[r2SCAN+rVV10] clean (110) surface of molybdenum, reaction AcOH → C2H3O* + O* + H* (in which further bonds part too; AcOH = acetic acid), lateral cell area: 1.12 nm² (remark: not checked against measurements; other bonds change too): reaction energy (from the separated reactants to the adsorbed products) = -4.46 eV
[r2SCAN+rVV10] clean germanium (001) surface with a 2×1 reconstruction, reaction SiH3Cl(g) → SiH2Cl* + H* (dissociative adsorption) at neighbouring atoms of two dimers in one row (bare Ge and bare Ge), 2.56 nm² slab cell (remark: this method missed its lab check on barriers): activation barrier (from the adsorbed state) = 0.48 eV, transition-state energy (relative to the separated reactants) = 0.09 eV, reverse barrier = 1.47 eV, overall barrier (largest rise from any state to a later one) = 0.48 eV
[rev-vdW-DF2//r2SCAN+rVV10] clean (110) surface of tungsten, bis(ethylcyclopentadienyl)ruthenium adsorbed on a full inhibitor layer of butanethiol (bound by BuSH → C4H9* + S* + ½ H2; 2.7 per nm²), less one molecule per cell,, lateral cell area: 1.48 nm² (remark: not checked against measurements): molecular adsorption energy (negative if bound) = -1.42 eV
[r2SCAN+rVV10] TiCl4 adsorbed on a freestanding graphene sheet, adsorbed without dissociation, 0.77/nm²: net Bader charge on the adsorbate = -0.05 e, work function change on adsorption = 0.54 eV
[rev-vdW-DF2] CF3C(O)O adsorbed on Ir(211): net Bader charge on the adsorbate = -0.55 e, work function change on adsorption (one adsorbate per 1.09 nm²) = 0.21 eV, highest harmonic wavenumber of the adsorbate = 1521 cm-1
[hybrid DFT (HSE06)] F_O in amorphous In-Ga-Zn-O (In:Ga:Zn = 2:3:1), O site originally coordinated by two Ga at 1.86 and 2.06 Å and two In at 2.20 and 2.23 Å (remark: a learned potential made the glass; not checked against measurements; one site in one model): reaction energy of filling the O vacancy (negative if favourable) (from ½F2, charge 0 when empty and +1 when filled, Fermi level at the conduction band minimum) = -4.07 eV, reaction energy of filling the O vacancy (negative if favourable) (from ½F2, charge +2 when empty and +1 when filled, Fermi level at the conduction band minimum) = -4.49 eV
[DFT (PBEsol)] AlCo (No. 221), isolated [110] nanowire with a diameter of 0.66 nm, made, 12-atom Al6Co6 repeat unit (remark: this method missed its lab check on elements' work functions): work function = 4.36 eV
[CCSD(T)//ωB97X-D3(BJ)] gaseous FeI3, name: iron triiodide (remark: not checked against measurements; probably a little low, as the bonds to iodine come out too short): vertical electron affinity = 3.83 eV, anion vertical detachment energy = 4.17 eV
[HSE06 on r2SCAN geometries] amorphous InGaZnO4 (cooled at 3 K/ps), O atom (bonded to 2 In and 2 Zn; 3.62 Å from the defect) at an O vacancy holding one H (charge +1; as H on metal; the missing O was bonded to 2 Ga and 1 Zn; nearest metals Ga at 1.8 Å, Ga at 2.0 Å, Zn at 2.7 Å, Zn at 2.9 Å and Zn at 3.2 Å) (remark: such values missed their lab check; a learned potential made the glass): quadrupole coupling C_Q of ¹⁷O = -1.56 MHz
[CCSD(T)//ωB97X-D3(BJ)] the gas-phase dissociative ionization e⁻ + Et2S2 → CH3CHSSCH2CH3⁺ + H + 2 e⁻, parent molecule: diethyl disulfide (remark: not checked against measurements): thermochemical threshold energy at 0 K = 10.44 eV
[TASK] Ni4LuB (No. 191) (remark: not checked against measurements): Fermi surface area summed over both spins = 20.7 Å⁻², mean Fermi velocity = 4.64 ×10⁵ m/s, density of states at the Fermi level = 0.360 states/(eV atom)
[r2SCAN + SOC] TlS (No. 166), r2SCAN-relaxed structure (remark: without dispersion, so weakly bound layers or chains may lie too far apart; its Fermi surface is small, so slight doping could change this greatly; it has a gap, or nearly one, in some functional, so may be no metal): product ρλ of resistivity and mean free path (constant mean free path, along a) = 502 ×10⁻¹⁶ Ω m², product ρλ of resistivity and mean free path (constant mean free path, along c) = 144 ×10⁻¹⁶ Ω m², product ρλ of resistivity and mean free path (constant mean free path, from the conductivity's mean over directions) = 274 ×10⁻¹⁶ Ω m²
[B2GP-PLYP-D3(BJ)//ωB97X-D3(BJ)] gas-phase ion-pair formation e⁻ + C6H5I → Ph⁺ + I⁻ + e⁻, parent molecule: iodobenzene (remark: not checked against measurements): thermochemical threshold energy at 0 K = 8.15 eV
[PBE0-D3(BJ)] gaseous MgCp(nPr): dipole moment = 0.47 D, HOMO energy = -6.34 eV, calculated HOMO-LUMO gap = 5.97 eV, zero-point energy = 461.9 kJ/mol, standard entropy at 298 K = 424 J/(mol K), harmonic wavenumber of the strongest infrared band = 801 cm-1
[a collision-limit estimate on ωB97M(2)//PBE0-D3(BJ)] the gas-phase reaction ZnCl2(NCMe) → ZnCl2 + MeCN, NCMe: acetonitrile (remark: not checked against measurements): log10 of an upper bound on the high-pressure rate constant in s⁻¹ (200 °C) = 8.4, log10 of an upper bound on the high-pressure rate constant in s⁻¹ (300 °C) = 9.5, log10 of an upper bound on the high-pressure rate constant in s⁻¹ (400 °C) = 10.4
[transition-state theory on r2SCAN+rVV10 (no better than guessing on published processes)] bare Cu(111) vs. a-HfO2 (6.7 OH/nm²), initial uptake of HfCl4 after the inhibitor 2,2,6,6-tetramethyl-3,5-heptanedione (enol) (100 Pa; a full layer wherever it stays), precursor partial pressure 10 Pa (remark: this method missed its lab check on sticking probabilities; first steps on ideal surfaces, not a film's selectivity; one patch of a glass that a learned potential made; the limits are for a further step that takes 1 s or no time; this approach missed its lab check on selectivity; uptake on Cu(111) may be too high): lower limit of log10 of the uptake rate on Cu(111) over that on HfO2 (150 °C) = 3.3, upper limit of log10 of the uptake rate on Cu(111) over that on HfO2 (150 °C) = 5.5
[DD-RSH-CAM] sinoite (Si2ON2), lanthanum-for-silicon substitution (LaSi) (remark: this charge state isn't settled): distance from the La atom to its nearest neighbour, O (charge -1) = 2.15 Å, displacement of the La atom from the lattice site (charge -1) = 0.87 Å, distance from the La atom to its nearest neighbour, N (charge -2) = 2.29 Å, displacement of the La atom from the lattice site (charge -2) = 0.79 Å, distance from the La atom to its nearest neighbour, O (charge -3) = 2.20 Å, displacement of the La atom from the lattice site (charge -3) = 0.75 Å
[one-shot HSE06 on r2SCAN+rVV10 orbitals and geometries] free-standing TiO2 in the rutile structure (P42/mnm, (100) slab, thickness = 6 cation layers), (2×2) surface cell of 54 Å², 1 NH3 adsorbed per side (remark: not checked against measurements; sensitive to the arrangement of H; one-shot gaps come out too wide in this compound; the k-mesh can miss a band edge): electron affinity (from the bulk band edge, mean of both faces) = 3.34 eV
[rev-vdW-DF2 with HSE06 band edges] YAl3N4 (Cm), interstitial C, an ordered alloy, with the pure elements as reservoirs (remark: a lower state may be missing; not checked against measurements): formation energy with Fermi level in mid gap = 2.70 eV, most stable charge with Fermi level in mid gap = 2 e
[DFT (r2SCAN)] Gd-doped wurtzite Al0.83Sc0.17N with Gd on 4.17% of cation sites, zero external stress, random alloy modelled by one Al38Sc8Gd2N48 SQS (remark: the same calculation in r2SCAN+rVV10 missed its lab check): optical permittivity perpendicular to c = 4.76, optical permittivity along c = 4.91
[ωB97M-V//ωB97X-D3(BJ)] gas-phase dissociative ionization e⁻ + GeMe3(OMe) → GeMe3⁺ + OCH3 + 2 e⁻ (remark: not checked against measurements): thermochemical threshold energy at 0 K = 10.20 eV
[RPBE//rev-vdW-DF2] N,N'-dimethylacetamidinate (Me-amd) dissociation Al(Me-amd)(C2H5)2* → Al(C2H5)2* + Me-amd* on Al/Rh-terminated RhAl(110), Me-amd: N,N'-dimethylacetamidinate (remark: only an estimate, as no saddle converged): energy of the transition state relative to the gas-phase reactant = 0.49 eV
[r2SCAN on r2SCAN+rVV10 geometries] (Sc_Ga, O_N) defect pair at the 180° domain wall parallel to (21-30) in hexagonal wurtzite GaN, IDB* model, kink interval 2½ cells, step mechanism: kink motion, charge: +1, sites: (0.333, 0.667, 0) and (-0.333, 0.333, 0) in nonpolar parent cell coordinates, wall area per defect: 87 Å² (remark: not checked against measurements): barrier for the same area of wall without the defect = 1.135 eV
[DFT (r2SCAN)] ordered Hf0.5Zr0.5O2 (No. 7), arsenic hopping between interstitial positions, an ordered alloy, path: the lowest for long-range travel along one line, charge -1 (remark: a rival form or path lies close; it may have changed its form; not checked against measurements): migration barrier at -2% biaxial strain in the (001) plane = 0.540 eV, migration barrier at +2% biaxial strain in the (001) plane = 0.988 eV